Crystal & Symmetry & System & Method & Remark & Result \\
\hline
orthorhombic Nb₂Ni₃Se₈ & Pbam, orthorhombic & temperature: 300, bands: hse06, carriers: electrons, doping: 19 & phonons at Γ and the response to a field (r2SCAN) & - & static permittivity, as AMSET was given it 18.1; polar phonon's effective energy 20 meV \\
orthorhombic SrPrAl₃O₇ (111) surface & Cmm2, orthorhombic & - & r²SCAN & may be polar & surface energy 1.4 J/m2 \\
MgB2C2 & Pnnm & - & r²SCAN & - & density 2.53 g/cm³; energy above competing phases -113 meV/atom; cohesive energy 6.09 eV/atom \\
monoclinic K₂GeSi₆O₁₅ & Cc, monoclinic & - & DD-RSH-CAM with spin-orbit coupling & - & calculated excess of the least direct gap over the band gap by DD-RSH-CAM 0.13 eV \\
B2 WMo & Pm3̄m, cubic & - & the Boltzmann equation for a metal (on r2SCAN's electron-phonon coupling, with PBEsol's spin-orbit correction) & - & mean free path of electrons at 300 K 13.8 nm; phonon-limited resistivity at 300 K 7.01 μΩ cm; resistivity at 300 K of a square wire 8 nm wide in r2SCAN, with any correction for spin-orbit coupling 17.7 μΩ cm; Drude lifetime of the electrons at 300 K in r2SCAN, with any correction for spin-orbit coupling 14.6 fs; ratio of the highest to the lowest resistivity by direction in r2SCAN, with any correction for spin-orbit coupling 1.00; phonon-limited resistivity at 300 K along the best direction in r2SCAN, with any correction for spin-orbit coupling 7.01 μΩ cm \\
tetragonal La₂InSb₄ & P4̄m2, tetragonal & - & GGA-PBEsol & - & density 7.02 g/cm³; energy above competing phases -6 meV/atom; states at Fermi level 0.28 per eV per atom \\
YSc2S3 & P-3m1 & - & anisotropic Eliashberg theory in r2SCAN & - & superconducting temperature by anisotropic Eliashberg theory in r2SCAN, with any correction for spin-orbit coupling 7.6 K \\
hexagonal LuHgIn (101̄3) surface & P6₃mc, hexagonal & - & r²SCAN & - & surface energy 1.1 J/m2 \\